| Compound | System | Theory | Remark | Result |
|---|---|---|---|---|
| 1L Al2S2Se (α-In2Se3 prototype, bottom→top S-Al-S-Al-Se) | top-tetrahedral reversed form strained to the lattice of the bottom-tetrahedral polar form | LDA | not checked against measurements | energy relative to the polar form 57.50 meV per 5-atom cell; electrostatic potential difference (top vacuum minus bottom vacuum) 2.177 V |
| α-In2Se3-type monolayer of GaInSeTe2 with Te-Ga-Se-In-Te stacking from the bottom | polar form = the one with the fourfold metal at the bottom, this one polar too but AbBaC-stacked, with the cell kept at the polar form's | PBEsol | not checked against measurements; the gap closes away from the polar form, so it's sensitive to the k-mesh | energy relative to the polar form 22.10 meV per 5-atom cell |
| α-In2Se3-type monolayer of AlInS2Se with S-Al-Se-In-S stacking from the bottom | polar form = the one with the fourfold metal at the bottom, this one polar too but AbBaC-stacked, with the cell kept at the polar form's | r2SCAN+rVV10 | not checked against measurements | energy relative to the polar form -12.44 meV per 5-atom cell |